Simulation summary

## Ga₂Se₂Te in R3̄m, +0.5% (0001) biaxial strain
MGGAC results
calculated E_gap: 0.00 eV

## AgIn₄LaMg in P4/mmm
PBEsol+D3(BJ) results
calculated E_gap: 0.00 eV